First-principles data

Task: estimate the r²SCAN+rVV10 result for SiH2(NEt2)2 adsorbed on bare rutile SnO2(110) (0.58 intact molecules per nm²) (remark: at best metastable, as a reacted form is lower in r2SCAN+rVV10).
Answer: shortest bond from adsorbate H to surface Sn 1.92 Å, largest change in Si-H bond length on adsorption 0.090 Å, largest change in C-H bond length on adsorption 0.043 Å and largest change in Si-N bond length on adsorption -0.020 Å